Calculated properties

triclinic ZnPdSb₂F₁₆ in P-1 | r²SCAN+rVV10 | energy above the convex hull of competing phases: 27 meV per atom
Ca$_{3}$La$_{8}$N$_{9}$H$_{2}$ in C2/m | r²SCAN+rVV10 | energy above the convex hull of competing phases: 14 meV per atom